Computed values

1. monoclinic (P21/c) Hf0.5Zr0.5O2 with Ga on 6.25% of the cation sites and compensating vacancies on 1.56% of the O sites, clamped to the polar phase's (001) plane at -2% biaxial strain, in its own lowest orientation, one quasi-random Hf15Zr15Ga2O63 cell: r²SCAN+rVV10 (remark: not checked against measurements) shortest axis of the pseudocubic unit cell 4.926 Å, second-longest pseudocubic lattice parameter 5.139 Å, longest edge of the pseudocubic cell 5.345 Å